Simulation summary

Within r²SCAN, a Zn vacancy adjacent to Ag substituting for Zn in wurtzite ZnO (P6_3mc) (total spin moment of 1 μB in the -2 charge state and 0 μB in the -3 charge state) (remark: the pair isn't bound at some charges; one charge would lose its carrier to a band; such barriers missed their lab check, and real ones can be far lower) is found to have a classical barrier for electron capture at charge state -2 (configuration-coordinate diagram) of 0.42 eV, a Marcus barrier height for electron trapping at the defect with charge -2 of 0.40 eV and a Marcus hole-capture barrier, q = -3 of 0.28 eV.
Within ωB97M-V//r2SCAN+rVV10, the reaction Hf* + 4 F* + 3 CH3OH(g) → Hf vacancy + HfF(OCH3)3(g) + 3 HF(g) at a top Hf atom (originally bonded to 6 F) on (-111) facet of HfF4 (simulation cell with a 1.78 nm² cross-section parallel to the surface) (remark: r2SCAN+rVV10 missed its lab check on which materials etch) is found to have a ΔE_overall per atom removed of 4.18 eV.
Within PBEsol on rescaled r2SCAN geometries, F at a vacancy trap on the C sublattice of MoC (P-6m2) (F adjacent to 6 Mo and 8 C, including the cost of creating the C vacancy, relative to gas-phase F2 and pure carbon) (remark: not checked against measurements) is found to have a solution energy E_sol excluding zero-point energy of -0.23 eV and an energy of dissolution (r2SCAN ZPVE included) of -0.20 eV.
An O vacancy adjacent to Y substituting for Al in alpha-Al2O3 (total spin moment of 1 μB in the +1 charge state and 0 μB in the 0 charge state) was studied in HISS, where its mass-weighted lattice relaxation ΔQ between the +1 and 0 charge states equals 1.62 amu^½ Å and its max. atomic displacement, +1/0 equals 0.18 Å.
an unsupported 6-cation-layer ZrO2 (101) slab cleaved from the tetragonal P42/nmc phase (indexed with a = 3.6 Å, b = 3.6 Å, c = 5.2 Å, no adsorbates, Sm-doped in the second cation layer, 2 Sm on Zr sites and 1 O vacancy per 45 Å² cell) was studied in PBEsol on r2SCAN+rVV10 geometries (remark: the same calculation in r2SCAN+rVV10 missed its lab check; the doped film is only metastable with the dopants in the middle), where its samarium segregation energy relative to the mid-slab position, negative values favorable equals -0.383 eV per Sm.
A Cr interstitial defect in 2H-AlN (defect conc. 1E20/cm3, q = +3, 3 unpaired e⁻, directional avg., excl. free-carrier scattering) was studied in PBEsol (partly with r2SCAN force constants) + T-matrix and Boltzmann transport (remark: the same calculation in r2SCAN missed its lab check on dopants that give free carriers; the defect's scattering is probably a little low; leaves out scattering by the defect's spin or reorientation), where its κ_lat at 300 K with defect-induced IFC changes alone (defect mass set to zero) equals 144 W m⁻¹ K⁻¹.
Within r2SCAN+rVV10, an isolated Y adatom on the clean (010) surface of NiSi (space group Pnma, shortest axis b) (remark: this method missed its lab check on barriers; the adatom is metastable, as it's lower once it enters or rearranges the surface; it may sink or react before it hops; probably depends on the cell's size; the thin slab distorts; the surface is metastable, as it has a lower form) is found to have a hopping diffusion barrier E_hop along the next-easiest direction after the easiest of 1.470 eV.
the reaction Ti(CH3)2Cp2* → Ti(CH3)Cp2* + CH3* on Si-terminated C54-TiSi2(111) precovered with 7.7 CH3 per nm² (1.82 nm² of surface per periodic cell) was studied in RPBE//rev-vdW-DF2 (remark: the surface itself rearranges; the reactant is unbound in this method, so this means little), where its activation energy (E_a) relative to the adsorbed reactant state equals 1.59 eV.
Within PBEsol ΔSCF on r2SCAN+rVV10 geometries, a surface Cu atom (bonded to 8 Cu, and to C of the adsorbate; 0.1 Å above the adsorbate-free surface's top heavy atom; one of 3 alike) beside intact adsorbed Ru(EtCp)2 on pristine Cu(100) (θ = 0.99 nm⁻²) (remark: its lab check passed, but had no case like this; partly dissociated, with a bond stretched by over 18%) is found to have an E_B(Cu 2p3/2) (E_F = 0, calibrated to one experimental line) of 932.65 eV and a Cu 2p3/2 chemical shift referenced to the substrate's own Cu 2p3/2 line of -0.17 eV.
Ce on Ba's site in tetragonal BaTiO3 (P4mm) was studied in DD-RSH-CAM (remark: the perfect host is probably unstable at 0 K), where its shortest Ce–O bond length, q = +2 equals 2.18 Å, its displacement of Ce from the lattice site in charge state +2 equals 0.60 Å, its shortest Ce–O bond length, q = +1 equals 2.46 Å, its displacement of Ce from the lattice site in charge state +1 equals 0.27 Å, its shortest Ce–O bond length, q = 0 equals 2.45 Å and its displacement of Ce from the lattice site in charge state 0 equals 0.28 Å.
Within r²SCAN, B at a vacancy trap on the Nb sublattice of NbSi2 (P6_222) (B coordinated by 4 Si) is found to have a partial charge on boron from Bader analysis of -2.17 e and a V_Bader(B) of 14.0 Å³.
Within transition-state theory with Eckart tunneling on ωB97M-V//ωB97X-D3(BJ), the gas-phase reaction Ga(CH3)3 + CH3SH → Ga(CH3S)(CH3)2 + CH4 (remark: this method missed its lab check on rates) is found to have a log10 of the ratio of reaction rate to collision rate at 100 °C in the high-pressure limit of -11.5, a log10 of the ratio of reaction rate to collision rate at 200 °C in the high-pressure limit of -10.2, a log10 of the ratio of reaction rate to collision rate at 300 °C in the high-pressure limit of -9.3 and a log10 of the ratio of reaction rate to collision rate at 400 °C in the high-pressure limit of -8.6.
the reaction H2* → 2 H* on Si-terminated PtSi(011) (axes b < a < c) precovered with 5.1 H per nm² (1.58 nm² cell) was studied in rev-vdW-DF2, where its hydrogen–hydrogen distance in the transition structure (bond being broken) equals 1.21 Å, its rigid-slab imaginary frequency at the first-order saddle point, given as a positive number equals 878 1/cm, its Bader charge on the adsorbate in the transition state (net) equals 0.02 e and its ZPVE correction to the forward barrier height equals -0.01 eV.
The reaction Si-O + HF → Si-F + H-O of one molecule with one Si-O bond in amorphous CaMgSi2O6 network (for a representative 1.67 Å bond between the Si under attack (bound to 4 O) and the leaving-group O (bound to 2 Si and 1 Ca, at 88° and 111° to the bond)) was studied in transition-state theory on r2SCAN+rVV10 (remark: not checked against measurements; a learned potential made the glass; other bonds change too; includes the molecule's move from another atom, where it may react more easily; rough, as the saddle's unstable mode wasn't resolved; no tunnelling or back reaction), where its base-10 logarithm of the ZPE-inclusive rate prefactor in s⁻¹ at 25 °C equals 12.0, its base-10 logarithm of the ZPE-inclusive rate prefactor in s⁻¹ at 400 °C equals 12.4 and its base-10 logarithm of the ZPE-inclusive rate prefactor in s⁻¹ at 900 °C equals 12.6.
Within RPBE-D3//r2SCAN+rVV10, N2H4 adsorbed on the clean m-HfO2(001) surface (adsorbed without dissociation, 0.95/nm²) (remark: the surface is metastable, as it has a lower form) is found to have an E_slab+ads − E_slab − E_ads,free of -1.66 eV.
Within RPBE on rescaled r2SCAN geometries, Cl at a vacancy trap on the Si sublattice of IrSi (Pnma) (Cl adjacent to 6 Ir and 2 Si, including the cost of creating the Si vacancy, relative to gas-phase Cl2 and pure silicon) (remark: not checked against measurements) is found to have a solution energy E_sol excluding zero-point energy of 3.96 eV and an energy of dissolution (r2SCAN ZPVE included) of 3.98 eV.
interstitial Sn in amorphous LaAlO3 (midgap Fermi level) was studied in r²SCAN (remark: not checked against measurements; a learned potential made the glass), where its charge state with the lowest formation energy equals 2 e.
Within transition-state theory on r2SCAN+rVV10, a single Cl adatom on bare InAs(110) (remark: this method missed its lab check on barriers) is found to have a surface-diffusion hop rate per path, second-lowest-barrier direction, 25 °C of 0.00042 s⁻¹, a surface-diffusion hop rate per path, second-lowest-barrier direction, 100 °C of 0.66 s⁻¹, a surface-diffusion hop rate per path, second-lowest-barrier direction, 250 °C of 2900 s⁻¹ and a surface-diffusion hop rate per path, second-lowest-barrier direction, 400 °C of 300000 s⁻¹.
A gain peak (mostly the antisymmetric C-H stretch of CH3 bonded to C) in the infrared difference spectrum (after less before, reacting groups only, field normal to the surface, 20 cm-1 line width) of the step O-HfCl3* + tBuOH → O-HfCl2(OtBu)* + HCl (earlier: HfCl4 binds at O-H and loses Cl as HCl) on α-cristobalite SiO2(101) with 4.9 single silanols per nm² (1.6 nm² cell) was studied in r2SCAN+rVV10 (remark: not checked against measurements; the product may have lower forms), where its gain in integrated IR intensity per cell, taken as that of one line of matching height equals 18 km/mol.
Within optB86b-vdW on r2SCAN geometries, Au diffusion via vacancies in OsAl (Pm-3m) (substituting for Al, as a complex with a vacant Al site) (remark: not checked against measurements; a lower, disordered structure isn't counted; an upper bound; activation energies built on it missed their lab check) is found to have a 3D migration barrier of 4.04 eV and a highest transition-state energy among the impurity hops, referenced to the ground-state impurity–vacancy complex of 0.99 eV.
The band of the Mo-O stretch of O bonded to Mo and Ti (mixed with the symmetric Mo-O stretch of O bonded to Mo and two Ti; one mode per cell) at the reacting site after the step MoO2Cl2 → MoO2Cl* + Cl* on bare rutile TiO2(110) (cell covering 1.1 square nanometres) was studied in GGA-PBEsol (remark: the product may have lower forms), where its mean length of the bonds involved in the stretch equals 1.824 Å.
Within r²SCAN, Ca-substituted polar orthorhombic HfO2 with Ca on 6.25% of cation sites and 3.12% of the O sites vacant to compensate it (coherent with the (001) plane of the polar phase at -2% biaxial strain, in its own most stable orientation, one SQS supercell (Hf30Ca2O62)) (remark: not checked against measurements) is found to have a total energy relative to the ferroelectric orthorhombic (Pca2_1) film of -24.4 meV per formula unit.
substitutional N on the O site near the Si3N4 surface covered with SiO2 (0.3 Å deep in the a-Si3N4 layer measured from interface 2, bonded to 2 Si) was studied in r²SCAN (remark: one site in one model; shallow levels aren't counted), where its stable charge state q at E_F = E_V (amorphous Si3N4) equals 0.00 e and its q(E_F = E_CBM), a-Si3N4 equals -1 e.
Mo((CH3)3CN)2(N(CH3)2)2 adsorbed on Mo(321) precovered with 3.0 N(CH3)2 per nm² (1.67 nm² of surface per periodic cell) was studied in rev-vdW-DF2 (remark: this method missed its lab check on clean surfaces; the program warned about an electronic state; an adsorbed state may be short-lived; it binds differently on the clean surface), where its adsorption energy relative to that on the clean surface (positive = destabilized) equals 4.01 eV.
Within HSE06 on r2SCAN geometries, a Zn atom (bonded to 4 O; 2.56 Å from the defect) at an O vacancy with one H 2.2 Å away (charge -1; as H on metal; the missing O was bonded to 2 In and 1 Ga; the metals nearest to the vacant site are In at 1.4 Å, In at 1.9 Å, Ga at 2.9 Å, Zn at 3.0 Å and Ga at 3.1 Å) in reduced-density amorphous InGaZnO4 (ρ = 5.53 g cm⁻³) (remark: such values missed their lab check; a learned potential made the glass; it may ionize in a larger cell; metals trap two of the electrons, and in HSE06 such forms are almost never as stable as charge +1) is found to have a QCC C_Q for Zn-67 of 26.7 MHz.
Within r²SCAN, a Zn atom (bonded to 4 O; 3.86 Å from the defect) at an O vacancy holding one H (charge -1; as H on metal; the missing O was bonded to 4 Zn; nearest metals Zn at 1.8 Å, Zn at 1.8 Å, Zn at 2.0 Å, Zn at 2.1 Å and Zn at 2.9 Å) in a-InZnO (In:Zn = 1:2) (remark: not checked against measurements; a learned potential made the glass; it may ionize in a larger cell; metals trap two of the electrons, and in HSE06 such forms are almost never as stable as charge +1; without the cell's charged background, about 0.2 eV higher per unit of positive charge; with the core hole its sign may differ) is found to have an initial-state chemical shift of the Zn 1s binding energy from its mean in the defect-free film of 0.46 eV and an initial-state Zn 1s core-level binding energy shift relative to the same atom in the defect-free structure of 0.09 eV.
a short-circuited TiN(111)/Hf0.5Zr0.5O2(001)/TiN(111) capacitor with a polar Pca2_1 film and Ti-terminated electrodes (8 cation planes thick, ordered alloy, rock-salt TiN strained to the film, abrupt single-domain model, polarization relative to cubic fluorite, Nb in place of the metal of the electrode's first plane at the top interface, polarized away from the top interface) was studied in TASK on r2SCAN+rVV10 geometries (remark: not checked against measurements; the film became distorted at an interface), where its normal component of the electric field within the film (negative if directed against the polarisation) equals -4.2 MV/cm.
bulk α-PbO2-type (Pbcn) GeO2 was studied in PBEsol on r2SCAN+rVV10 geometries (remark: not checked against measurements), where its formation energy from the bulk rutile polymorph (P42/mnm) equals 98.0 meV per cation.
The recoil ejection of As from the surface of bare In0.5Ga0.5As(110) (kick along the outward normal to the As atom, which has 2 As-Ga and 1 As-In bonds to the surface and lies 0.18 Å below the highest atom, 1.46 nm² cell at 0 K, one trajectory after a recoil of 7.593 eV) was studied in r2SCAN molecular dynamics, where its force pulling the As atom back toward the surface at 138.56 fs equals 0.54 eV/Å and its force pulling the As atom back toward the surface at 174.14 fs equals 0.28 eV/Å.
the reaction of the OH⁻ anion with Si(OSiH3)(OH)2–OSiH3 (model compound for SiO2) that cleaves the Si–O linkage in water (1 M etchant, 4 more waters treated explicitly, associative channel) was studied in r2SCAN-D4/SMD//B3LYP-D4 (remark: this method missed its lab check), where its largest free energy barrier at 25 °C measured from the reactants or any preceding minimum equals 65.8 kJ/mol and its base-10 logarithm of the per-bond Eyring rate in s⁻¹ at 25 °C and an etchant concentration of 1 mol L⁻¹ equals 1.3.
A Ga atom (bonded to 4 O; 2.90 Å from the defect) at an O vacancy (charge +2; the missing O was bonded to 1 Ga and 3 Zn; nearest metals Zn at 2.2 Å, Zn at 2.4 Å, Zn at 2.8 Å, Ga at 2.9 Å and Ga at 3.1 Å) in a-GaZnO (Ga:Zn = 1:5) was studied in LAK on r2SCAN geometries (remark: such values missed their lab check; a learned potential made the glass; includes a lasting rearrangement of the glass), where its gallium-71 quadrupolar coupling C_Q equals -15.5 MHz.
A P interstitial defect in RhSi (Pnma) (lowest-energy site, P kicks out Si and occupies its site, P coordinated by 6 Rh and 2 Si, host Si displaced off-lattice, P referenced to PH3 with H2 as by-product) was studied in r²SCAN (remark: not checked against measurements; the lowest interstitial has a host atom off its site, which may take a high barrier to reach; in the undisturbed crystal it would dissolve less, bind to vacancies more strongly and perhaps move faster), where its solution energy E_sol excluding zero-point energy equals 2.52 eV and its solution energy E_sol including zero-point energy equals 2.34 eV.